| formula | symmetry | case | theory | defect's donor level by HSE06, below the conduction-band bottom [eV] | defect's acceptor level by HSE06, above the valence-band top [eV] | defect's deepest level by HSE06, from the nearer band edge [eV] | formation energy of interstitial H⁺ at the valence-band top, from H2 gas, by HSE06 [eV] |
|---|---|---|---|---|---|---|---|
| BeSiAs2 | Pna2_1, No. 33 | point defect H_{i} | the study of a defect in HSE06 (with r2SCAN's lattice and size correction) | 0.92 | 0.62 | 0.62 | 1.46 |